DFT results

| formula | case | functional | remark | ⁶⁷Zn NQCC (C_Q) [MHz] | η (EFG) |
|---|---|---|---|---|---|
| amorphous InGaZnO4 | Zn atom (bonded to 4 O; 2.33 Å from the defect) at interstitial H (charge -1; as H on metal; nearest metals Ga at 1.8 Å, In at 2.0 Å, Zn at 2.3 Å, Ga at 2.9 Å and In at 3.2 Å) | r2SCAN | such values missed their lab check; a learned potential made the glass; usually not the lowest form at this charge; includes a lasting rearrangement of the glass | -17.4 | 0.40 |